Computed values

| Compound | Space group | System | Functional | Remark | Result |
|---|---|---|---|---|---|
| SrAgScS₃ | P2₁/m, No. 11 | - | HSE06+SOC | - | undoped Seebeck coefficient (best conducting, 900 K) 0 μV/K |
| V₂O₅ | Cc, No. 9 | Mn_V, Wyck. 4a, frac. coords. 0 0.13 0, most defect-favoring growth limit | r2SCAN with HSE06 band edges | - | formation energy with Fermi level in mid gap 1.59 eV |
| YHfIrO6 | P-31c | 193Ir Mössbauer spectrum | r2SCAN meta-GGA | - | quadrupole splitting (Ir) 3.29 mm/s; field gradient Vzz (Ir) 21.2 ×10²¹ V/m²; field gradient's asymmetry (Ir) 0.20 |
| YSc2AuO | P4/mmm | 197Au Mössbauer spectrum | r2SCAN meta-GGA | - | quadrupole splitting (Au) -0.11 mm/s; field gradient Vzz (Au) -1.08 ×10²¹ V/m²; field gradient's asymmetry (Au) 0.00 |
| TaNbFe | Ima2 | - | r2SCAN+SOC | - | magnetic anisotropy constant 0.11 MJ/m³ |
| MnIr2Zn | Fm-3m | 193Ir Mössbauer spectrum | r2SCAN meta-GGA | - | quadrupole splitting (Ir) 0.17 mm/s; field gradient Vzz (Ir) 1.13 ×10²¹ V/m²; field gradient's asymmetry (Ir) 0.00 |
| Ti₃Co₂Pt | P4/mmm, No. 123 | - | r2SCAN+SOC | - | magnetic anisotropy constant 0.042 MJ/m³; magnetic anisotropy energy 0.011 meV per magnetic atom |
| Ce₂CuS₄ | P2₁/m, No. 11 | - | r2SCAN meta-GGA | - | mean Bader basin volume (Ce) 19.5 Å³; mean Bader basin volume (Cu) 12.0 Å³; mean Bader basin volume (S) 24.6 Å³ |
| Y₂IrGe₂ | C2/m, No. 12 | 193Ir nuclear gamma resonance (NGR) spectrum | r2SCAN meta-GGA | - | quadrupole splitting (Ir) 3.59 mm/s; field gradient Vzz (Ir) 22.8 ×10²¹ V/m²; field gradient's asymmetry (Ir) 0.35 |
| TlCuTcF₆ | P312, No. 149 | - | r2SCAN shifted to the HSE06 gap | - | refractive index at 589 nm 1.18 |
| LaSb₅O₁₂ | R3̄m, No. 166 | holes | HSE06+SOC | - | Seebeck coefficient at 900 K (doping 1e+18 per cm³) 813 μV/K; Seebeck coefficient at 900 K (doping 1e+19 per cm³) 614 μV/K; Seebeck coefficient at 900 K (doping 1e+20 per cm³) 416 μV/K; Seebeck coefficient at 900 K (doping 1e+21 per cm³) 219 μV/K |
| HfMnIr2 | Pmmm | - | r2SCAN meta-GGA | - | field gradient Vzz (Hf) -6.64 ×10²¹ V/m²; field gradient's asymmetry (Hf) 0.28; quadrupole coupling size (Hf) 541 MHz; highest NQR line (Hf) 115 MHz; field gradient's asymmetry (Mn) 0.12 |
| Pd9PtAg2 | P4/mmm | - | r2SCAN+SOC | - | magnetic anisotropy constant -1.51 MJ/m³; magnetic anisotropy energy -0.22 meV per magnetic atom |
| LaMnIrGe₂ | I4̄m2, No. 119 | - | r2SCAN meta-GGA | - | field gradient's asymmetry (Mn) 0.39 |
| Ca2La3Mg2 | Cmmm | - | r2SCAN meta-GGA | - | net magnetic moment 0.0 μB per atom |
| monoclinic Bi₂In₄S₉(001)/tetragonal HgCdTe₂(100) [zincblende (110)] heterojunction | - | - | r2SCAN+rVV10 with HSE06 band edges | this method missed its lab check | conduction offset (film less substrate) 0.48 eV |
| Hf₅AgSn₃ | P6₃/mcm, No. 193 | - | r2SCAN meta-GGA | - | permittivity at 633 nm (ε1) 1.7 |
| V4GaAl | P4/mmm | - | r2SCAN meta-GGA | - | energy above hull 65 meV/atom |
| Y₂Au₅Al₈Si₂ | Cmmm, No. 65 | - | r2SCAN meta-GGA | - | field gradient's asymmetry (Si) 0.56 |
| Mn4AuGaN2 | P-6m2 | - | r2SCAN meta-GGA | - | field gradient Vzz (Au) -7.86 ×10²¹ V/m²; field gradient's asymmetry (Au) 0.78; quadrupole coupling size (Au) 104 MHz; highest NQR line (Au) 57.1 MHz |
| K₃CrPu₂S₆ | C2/m, No. 12 | - | r2SCAN shifted to the HSE06 gap | - | direct absorption at 589 nm 14 per μm |
| CoSc₂IrO₈ | Cmmm, No. 65 | 193Ir nuclear gamma resonance (NGR) spectrum | r2SCAN meta-GGA | - | quadrupole splitting (Ir) -2.97 mm/s; field gradient Vzz (Ir) -18.0 ×10²¹ V/m²; field gradient's asymmetry (Ir) 0.66 |
| Hf₄AuSi₄ | C2/m, No. 12 | - | r2SCAN meta-GGA | - | field gradient Vzz (Au) -10.2 ×10²¹ V/m²; field gradient's asymmetry (Au) 0.88; quadrupole coupling size (Au) 135 MHz; highest NQR line (Au) 75.7 MHz |
| Ni6Rh2Zn | C2/m | - | r2SCAN+SOC | - | magnetic anisotropy energy 0.030 meV per magnetic atom; magnetic anisotropy field 1.4 T |